DFT results

With HSE06 on r²SCAN geometries, we obtain for an O atom (neighbours Ga at 1.81 Å (which has 4 O), Zn at 1.95 Å (4 O), In at 2.19 Å (6 O); H at 2.20 Å; 2.2 Å from the defect) at interstitial H (charge 0; as H on metal; nearest metals Zn at 1.7 Å, Ga at 2.1 Å, Zn at 2.8 Å, Ga at 3.2 Å and In at 3.4 Å) in amorphous InGaZnO4 generated with a cooling rate of 3 K/ps (remark: a learned potential made the glass; this form is never the stable one in HSE06) an atomic s spin population ρs in the PAW sphere of 0.004 electrons and a p-orbital spin population in the atom's PAW sphere of 0.088 electrons.
Calculations on a Ga atom (neighbours O at 1.82, 1.83 and 1.83 Å; nearest metal Ga at 2.61 Å; 4.83 Å from the defect) with the most spin in its sphere at an O vacancy holding one H (charge 0; as H on metal; the missing O was bonded to 3 Ga; nearest metals Ga at 1.7 Å, Ga at 1.8 Å, Ga at 2.4 Å, Ga at 3.0 Å and Ga at 3.2 Å) in amorphous Ga2O3 (a-Ga2O3) with HSE06 on r²SCAN geometries (remark: a learned potential made the glass; this form is never the stable one in HSE06) yield an atomic s spin population ρs in the PAW sphere of 0.062 electrons, a p-orbital spin population in the atom's PAW sphere of 0.098 electrons and a d-orbital spin population in the atom's PAW sphere of 0.016 electrons.